Calculated properties

When an ordered monolayer of the alkyne C6H10 (R-C≡CH → RCC* + ½ H2, R = butyl) on clean gold (111) surface is calculated with BEEF-vdW on rev-vdW-DF2 geometries (remark: not checked against measurements; without the herringbone reconstruction; a small difference, which magnifies errors), the reaction energy ΔEr per molecule inserted into the monolayer (from 3.92 to 4.58 molecules/nm², negative if downhill) is 0.5 eV and the reaction energy ΔEr per molecule inserted into the monolayer (from 4.58 to 5.49 molecules/nm², negative if downhill) is 0.7 eV.

We ran HISS on Ti on Al's site near the interface of amorphous Al2O3 on amorphous InGa3Zn2O8 (0.0 Å into the amorphous InGa3Zn2O8 from interface 1, at a site bonded to 5 O) (remark: one site in one model; shallow levels aren't counted) and found that its equilibrium charge state over the entire bandgap of amorphous InGa3Zn2O8 is 1 e.

We ran DD-PBE0 on HSE06 geometries on a La-for-Zr substitution neighboring an Y-for-Hf substitution (La_Zr–Y_Hf) in ordered Hf0.5Zr0.5O2 (space group Pc) (polar orthorhombic phase, Hf and Zr in alternate (001) planes, charge -1, spin 1/2, about C1 symmetry, nucleus: Zr with 7 O at 2.03 to 2.31 Å, 2.13 Å from the atom with the most spin) (remark: this charge is never the stable one; the sign means little, as η is near 1) and found that its quadrupolar coupling constant of ⁹¹Zr is 33.2 MHz.

When the band of the Si-Si stretch of SiH2 bonded to C and Si (mixed with the motion of the slab's own bonds; one mode per cell) at the reacting site after the step SiH3CH3(g) → SiH2CH3* + H* (at the two atoms of one dimer (bare Si and bare Si)) on clean Si0.5Ge0.5(001)(2×1) (computational cell 2.5 nm² in area) is calculated with GGA-PBEsol (remark: the product may have lower forms), the vibrational frequency in the harmonic approximation is 449 cm⁻¹.

When a Pt-for-Si substitution (Pt_Si) in silicon carbodiimide nitride (space group Aea2) (Δμ_Pt = 0 eV, Δμ_Si = -2.98 eV, relative to the elemental phases) is calculated with r2SCAN with HSE06 band edges (remark: not converged with the cell's size; the host itself is unstable; the chemical potentials are unsure; not checked against measurements), the ΔEf(q = +2) with the Fermi energy at the VBM is 3.95 eV.

We ran RPBE on r2SCAN+rVV10 geometries on a shorted parallel-plate capacitor made of (0001)-oriented WZ ZnO and (111)-oriented, nitrogen-terminated VN electrodes (8-cation-layer monodomain film, abrupt interfaces, NaCl-type VN strained to match) (remark: the same calculation in r2SCAN+rVV10 missed its lab check; an electrode reconstructed; a band edge is near the Fermi level in r2SCAN+rVV10, so carriers may spill into the film; includes any change in the interface's bonding) and found that its electron barrier change ΔΦn upon polarization switching (away from the electrode minus toward it) is 0.71 eV.

We ran r2SCAN+rVV10 on the etch step (*N)3Si(NH2) + HF(g) → (*N)2SiF(NH2) + *NH (HF breaking the Si-N back bond) on (10-10) face of beta-Si3N4 carrying 4.5 NH2 and 4.5 NH groups per square nanometer (simulation box with 1.32 nm² in-plane area) (remark: charges from the smooth valence density) and found that its Bader charge of the reacting N atom at the transition state is -2.12 e, its Bader charge of the reacting Si atom at the transition state is 3.03 e, its Bader charge of the reacting F atom at the transition state is -0.82 e and its Bader charge of the reacting H atom at the transition state is 0.57 e.

We ran harmonic transition-state theory on RPBE//rev-vdW-DF2 on Al(C2H5)3* + ZrCl4* → Al(C2H5)3Cl* + ZrCl3* on the Al-terminated (110) surface of D0₂₃ ZrAl3 (remark: further bonds break past the saddle) and found that its common logarithm of the rate constant of the forward reaction in s⁻¹ per site, at 200 °C and unit coverages is -1.9, its common logarithm of the rate constant of the forward reaction in s⁻¹ per site, at 300 °C and unit coverages is 0.8, its common logarithm of the rate constant of the forward reaction in s⁻¹ per site, at 400 °C and unit coverages is 2.6 and its log10 of the reverse rate constant in s⁻¹ at 300 °C, per site at unit coverages is 2.8.